compound; space group; theory; remark; result
BaGdF5; C2/c; DFT (PBE); -; "density ρ 5.81 g/cc; cohesive energy 5.63 eV/atom"
ScTc; Pm-3m, #221; DFT (r2SCAN); the magnetic order is undecided; "maximum local magnetic moment 0.90 μB; saturation magnetic polarisation J_s 0.34 T; abs(P(E_F)) 41 %; energy gain of the FM state over the most stable alternative spin configuration 2.4 meV per magnetic atom"
TmAu4; I4/m, #87; DFT (PBE); -; "density ρ 16.62 g/cc; E_hull (compound itself excluded from the hull) -25 meV atom⁻¹; density of states at the Fermi energy 0.30 per eV per atom"
Th3Pd5; P-62m; DFT (r2SCAN); -; formation enthalpy -0.89 eV/atom